## MgY2Te4 (C2/m)
HSE06 hybrid DFT results
closest atom–atom distance: 2.910 Å

## BaTiV₂O₈ (#12)
DFT (PBEsol) results
closest atom–atom distance: 1.656 Å

## Au₃In₂Bi₂ (#12)
DFT (PBEsol) results
closest atom–atom distance: 2.794 Å

## Ni₃Sb₂As₂ (#14)
r2SCAN meta-GGA results
closest atom–atom distance: 2.326 Å

## PbCdOCl₂ (#14)
HSE06 hybrid DFT results
closest atom–atom distance: 2.221 Å

## Ba₂Sr₃Ca₄ (#12)
r2SCAN meta-GGA results
closest atom–atom distance: 3.968 Å

## Ga₂BP₃ (#8)
r2SCAN meta-GGA results
closest atom–atom distance: 1.998 Å

## Ca₃Hf₂TaN₆ (#12)
r2SCAN meta-GGA results
closest atom–atom distance: 2.149 Å

## MgSbSe₂Br (#12)
HSE06 hybrid DFT results
closest atom–atom distance: 2.586 Å

## Hg5SeTe4 (Cm)
r2SCAN meta-GGA results
closest atom–atom distance: 2.678 Å

## Sr₂PdIn₂ (#12)
r2SCAN meta-GGA results
closest atom–atom distance: 2.731 Å

## MgCd3Te4 (Cm)
HSE06 hybrid DFT results
closest atom–atom distance: 2.804 Å

## BeZnTe₂ (#8)
HSE06 hybrid DFT results
closest atom–atom distance: 2.434 Å

## Na2CuF4 (P21/c)
r2SCAN meta-GGA results
closest atom–atom distance: 1.903 Å

## Pt₆Ag₅ (#12)
r2SCAN meta-GGA results
closest atom–atom distance: 2.687 Å

## Ca₂LaCu₄Ga₂ (#12)
r2SCAN meta-GGA results
closest atom–atom distance: 2.488 Å

## ordered Sn₀.₅Ge₀.₅O₂ (#12)
HSE06 hybrid DFT results
closest atom–atom distance: 1.846 Å

## OsRuP₄ (#10)
r2SCAN meta-GGA results
closest atom–atom distance: 2.240 Å

## Ni5Cu6 (C2/m)
r2SCAN meta-GGA results
closest atom–atom distance: 2.452 Å

## WAlO₄ (#14)
r2SCAN meta-GGA results
closest atom–atom distance: 1.888 Å

## Ru2Si (C2/m)
DFT (PBEsol) results
closest atom–atom distance: 2.400 Å

## RhPt₂Pd₈ (#12)
r2SCAN meta-GGA results
closest atom–atom distance: 2.726 Å

## monoclinic hafnium oxide
HSE06 hybrid DFT results
closest atom–atom distance: 2.042 Å

## Ga₂AlP₃ (#9)
HSE06 hybrid DFT results
closest atom–atom distance: 2.366 Å

## Y₆SbTe₃S₂ (#12)
r2SCAN meta-GGA results
closest atom–atom distance: 2.782 Å

## LiO2 (Pa-3), (001) surface, 9.6 Å film
r2SCAN meta-GGA results
remark: doubtful
closest atom–atom distance: 1.315 Å

## HfW3C4 (C2/m)
r2SCAN meta-GGA results
closest atom–atom distance: 2.126 Å

## FeCoPt₂ (#8)
DFT (PBEsol) results
closest atom–atom distance: 2.527 Å

## FeNiB₂ (#11)
DFT (PBEsol) results
closest atom–atom distance: 1.795 Å

## Cs₃BAs₂ (#15)
HSE06 hybrid DFT results
closest atom–atom distance: 1.871 Å

## Rh2CoSe6 (C2/m)
r2SCAN meta-GGA results
closest atom–atom distance: 2.374 Å

## Y₃Sc₂ (#15)
r2SCAN meta-GGA results
closest atom–atom distance: 3.355 Å